Simulation summary

Calculations on the neutral Sn$_\text{i}$ defect in CdCl$_{6}$Sn (space group R-3) (32-atom cell, from the pure elements) with PBEsol yield a defect formation enthalpy ΔH$_{f}$ of 0.11 eV.
With r2SCAN+rVV10, we obtain for the neutral V$_\text{Al}$ defect (site 3 of 3) in Al$_{5}$Rh$_{6}$Ti (space group Cmmm) (36-atom cell, from the pure elements) (remark: doubtful: it includes the strain energy of another functional's geometry) a defect formation enthalpy ΔH$_{f}$ of 2.17 eV.
With BEEF-vdW, we obtain for a neutral Hf vacancy (site 3 of 3) in Hf10Ge7 (space group P-31m) (34-atom cell, Ge-rich) (remark: doubtful: it includes the strain energy of another functional's geometry) a defect formation enthalpy ΔH$_{f}$ of 1.72 eV.
Calculations on a neutral N interstitial in Ti3TaAl2N2 (space group P3m1) (32-atom cell, from the pure elements) with PBEsol yield a defect formation enthalpy ΔH$_{f}$ of -1.10 eV.
Calculations on the neutral V$_\text{In}$ defect (site 1 of 3) in Al$_{2}$As$_{2}$In$_{3}$N$_{3}$ (space group Cm) (30-atom cell, from the pure elements) with PET-MAD-S 1.6 (machine-learned potential) yield a defect formation enthalpy ΔH$_{f}$ of 1.60 eV.
With PBEsol, we obtain for the neutral Co$_\text{Ni}$ defect (next to 9 Co and 3 Ni) in Co$_{13}$Ni$_{3}$ (space group Amm2) (32-atom cell, Ni-rich) a defect formation enthalpy ΔH$_{f}$ of 0.01 eV.
Calculations on the neutral Mn$_\text{i}$ defect in Mn$_{3}$O$_{7}$Zn (space group R-3) (44-atom cell, from the pure elements) with mBEEF (remark: not the ground state; doubtful: it includes the strain energy of another functional's geometry) yield a defect formation enthalpy ΔH$_{f}$ of -1.28 eV.
Calculations on a neutral H interstitial in Rb2NaScBr6 (space group I4/m) (30-atom cell, from the pure elements) with PBEsol yield a defect formation enthalpy ΔH$_{f}$ of 2.25 eV.
Calculations on a neutral N interstitial in Hf6TiN7 (space group R-3) (28-atom cell, from the pure elements) with BEEF-vdW (remark: doubtful: it includes the strain energy of another functional's geometry) yield a defect formation enthalpy ΔH$_{f}$ of 3.46 eV.
Calculations on the neutral P$_\text{Sb}$ defect (site 1 of 2) in ordered AlP$_{0.4}$Sb$_{0.6}$ (space group Imm2) (30-atom cell, from the pure elements) with PBEsol yield a defect formation enthalpy ΔH$_{f}$ of -0.78 eV.
With HSE06, we obtain for the neutral V$_\text{W}$ defect (site 1 of 3) in ordered W$_{0.75}$Mo$_{0.25}$O$_{2}$ (space group Cm) (36-atom cell, from the pure elements) (remark: doubtful: it includes the strain energy of another functional's geometry) a defect formation enthalpy ΔH$_{f}$ of 0.17 eV.
With r2SCAN+D3(BJ), we obtain for the neutral Ge$_\text{i}$ defect in GeMgV (space group P4/nmm) (24-atom cell, from the pure elements) a defect formation enthalpy ΔH$_{f}$ of 2.61 eV.
With PET-OMat-S (machine-learned potential), we obtain for the neutral V$_\text{Ni}$ defect (site 2 of 5) in GeMoNi$_{14}$ (space group P4/mmm) (32-atom cell, from the pure elements) a defect formation enthalpy ΔH$_{f}$ of 1.25 eV.
Calculations on the neutral Hf$_\text{Co}$ defect in Co$_{2}$HfSc (space group P4/mmm) (32-atom cell, from the pure elements) with MACE-MPA-0 (machine-learned potential) yield a defect formation enthalpy ΔH$_{f}$ of 2.45 eV.
With MS-PBEl, we obtain for the neutral V$_\text{Au}$ defect (6-fold site) in AgAu$_{5}$Ga$_{2}$ (space group I4/mcm) (32-atom cell, from the pure elements) (remark: doubtful: it includes the strain energy of another functional's geometry) a defect formation enthalpy ΔH$_{f}$ of 0.25 eV.
Calculations on the neutral H$_\text{i}$ defect in C$_{2}$O$_{6}$RbTl (space group R-3) (30-atom cell, from the pure elements) with SevenNet-0 (machine-learned potential) yield a defect formation enthalpy ΔH$_{f}$ of -0.69 eV.
Calculations on a neutral Ne interstitial in Y2Sn3Sb (space group I41/amd) (24-atom cell, from the pure elements) with PET-OMAD-S (machine-learned potential) yield a defect formation enthalpy ΔH$_{f}$ of 3.49 eV.
Calculations on a neutral Pb-on-S antisite (site 4 of 4) in PbSnS2 (space group C2/m) (48-atom cell, from the pure elements) with MACE-MPA-0 (machine-learned potential) yield a defect formation enthalpy ΔH$_{f}$ of 1.83 eV.
With r2SCAN+D3(BJ), we obtain for a neutral Al vacancy (site 1 of 3) in Ga4Al3As6Sb (space group Cm) (56-atom cell, from the pure elements) (remark: doubtful) a defect formation enthalpy ΔH$_{f}$ of 3.29 eV.
Calculations on the neutral V$_\text{P}$ defect (site 2 of 3) in As$_{3}$Ga$_{7}$P$_{3}$Sb (space group Cm) (42-atom cell, from the pure elements) with LDA (remark: doubtful: it includes the strain energy of another functional's geometry) yield a defect formation enthalpy ΔH$_{f}$ of 3.43 eV.
With r2SCAN, we obtain for a neutral Ag vacancy (site 1 of 2) in ScAg2GaS4 (space group I-4) (32-atom cell, from the pure elements) (remark: doubtful: it includes the strain energy of another functional's geometry) a defect formation enthalpy ΔH$_{f}$ of 1.38 eV.
Calculations on a neutral Pb vacancy (site 2 of 4) in Pb8S4Se3Te (space group P-1) (32-atom cell, from the pure elements) with MACE-MPA-0 (machine-learned potential) yield a defect formation enthalpy ΔH$_{f}$ of 1.31 eV.
With LDA, we obtain for the neutral Bi$_\text{i}$ defect in Bi$_{5}$S$_{8}$ (space group F-43m) (26-atom cell, Bi-rich) (remark: doubtful: it includes the strain energy of another functional's geometry) a defect formation enthalpy ΔH$_{f}$ of -1.96 eV.
Calculations on the neutral Cr$_\text{Ti}$ defect in AgCrS$_{4}$Ti (space group P2/m) (28-atom cell, from the pure elements) with r2SCAN yield a defect formation enthalpy ΔH$_{f}$ of 2.18 eV.
Calculations on a neutral Pt vacancy in Sc4Pt2AuAg (space group R-3m) (32-atom cell, from the pure elements) with LDA (remark: doubtful: it includes the strain energy of another functional's geometry) yield a defect formation enthalpy ΔH$_{f}$ of 3.37 eV.
Calculations on a neutral K interstitial in KLuW2O8 (space group C2/c) (24-atom cell, from the pure elements) with AM05 (remark: doubtful: it includes the strain energy of another functional's geometry) yield a defect formation enthalpy ΔH$_{f}$ of 2.27 eV.
Calculations on the neutral V$_\text{In}$ defect in GaIn$_{2}$Zr (space group P4/mmm) (32-atom cell, from the pure elements) with r2SCAN yield a defect formation enthalpy ΔH$_{f}$ of 0.58 eV.
With r2SCAN+D3(BJ), we obtain for the neutral V$_\text{Sr}$ defect (4-fold site) in Ag$_{3}$Sr$_{5}$ (space group Fmmm) (32-atom cell, Sr-rich) a defect formation enthalpy ΔH$_{f}$ of 0.88 eV.
Calculations on a neutral Se vacancy in TaPtSe2Te2 (space group P-3m1) (24-atom cell, from the pure elements) with LDA (remark: doubtful: it includes the strain energy of another functional's geometry) yield a defect formation enthalpy ΔH$_{f}$ of 2.10 eV.
With r2SCAN+rVV10, we obtain for a neutral Au-on-Ni antisite in Ni2AuGa (space group P4/mmm) (32-atom cell, from the pure elements) a defect formation enthalpy ΔH$_{f}$ of 0.54 eV.
Calculations on the neutral V$_\text{F}$ defect (2-fold site) in CsF$_{6}$RbTe (space group P3) (27-atom cell, from the pure elements) with PBEsol yield a defect formation enthalpy ΔH$_{f}$ of 3.97 eV.
Calculations on the neutral Ge$_\text{Mo}$ defect (next to 10 Si) in GeMo$_{2}$Si$_{7}$W$_{2}$ (space group P4mm) (48-atom cell, from the pure elements) with SevenNet-0 (machine-learned potential) yield a defect formation enthalpy ΔH$_{f}$ of 2.50 eV.